DFT results

Calculations on the LaAuIn (010) surface in Pnma (9.6 Å thick film) with HSE (remark: doubtful: the gap is so narrow that the bands may be crossed or inverted) yield a computed band gap of 0.08 eV.

With rVV10, we obtain for a 2D sheet of strontium dithionate (SrS2O6) in R3 (3 monolayers) a computed band gap of 5.00 eV.

With r²SCAN, we obtain for Ta5NbW in Cm a computed band gap of 0.00 eV.

With HISS, we obtain for Ag5Al6 in C2/m a computed band gap of 0.00 eV.

With GGA-PBEsol, we obtain for CaAu5Ga2 in Immm a computed band gap of 0.00 eV.

Calculations on K2VCl3F in Immm with r²SCAN+rVV10 (remark: not the ground state) yield a computed band gap of 1.31 eV.

Calculations on La4SSe5 in Immm with mBEEF yield a computed band gap of 1.31 eV.

With GGA-PBEsol, we obtain for V2CGe in P6_3/mmc a computed band gap of 0.00 eV. Measurements on it find a band gap of 0 eV (MAX phase, a metal, no gap).

With HSEsol, we obtain for Y3Ru2Zn in P4/mmm a computed band gap of 0.00 eV.

Calculations on Ca3S5O in Imm2 with HISS yield a computed band gap of 2.59 eV.

With r²SCAN, we obtain for Co2Pt2Ni3 in C2/m a computed band gap of 0.00 eV.

Calculations on the (100) surface of KHSe3 in P-1 (12.6 Å film) with HSE yield a computed band gap of 1.83 eV.